{"formula": "ZnSn2O5", "sg": "Cmcm, #63", "xc": "HSE06@PBE", "calculated direct gap Eg,dir [eV]": 2.928}